Simulation summary

HfZrCN in P4/mmm, (110) surface, sites: 2 by the study of adsorption in the RPA (on RPBE's orbitals and structures) → ΔE_RPA(top − best non-top site) for CO -0.08 eV
(0001) Ir2Pt surface in P-3m1, trigonal, sites: 2 by the study of adsorption in the RPA (on RPBE's orbitals and structures) → ΔE_RPA(top − best non-top site) for CO -0.24 eV